{"compound": "ordered In0.5Al0.5N", "system": "(11-20)-oriented film, approximately 8 Å thick, indexed in the ordered unit cell, with Ga on the outermost In sites", "method": "HSE06", "calculated smallest direct gap [eV]": 2.472}